At the HSE06 on r²SCAN geometries level, an O atom (bonded to 1 In, 1 Ga and 1 Zn; 3.22 Å from the defect) at an O vacancy holding one H (charge -1; as H on metal; the missing O was bonded to 1 In, 1 Ga and 1 Zn; nearest metals Zn at 1.8 Å, In at 2.4 Å, Ga at 2.8 Å, In at 2.9 Å and Zn at 3.0 Å) in low-density amorphous structure of InGaZnO₄ at 5.53 grams per cubic centimetre (remark: such values missed their lab check; a learned potential made the glass; metals trap two of the electrons, and in HSE06 such forms are almost never as stable as charge +1; includes a lasting rearrangement of the glass) shows a ¹⁷O quadrupolar coupling constant C_Q of 6.23 MHz.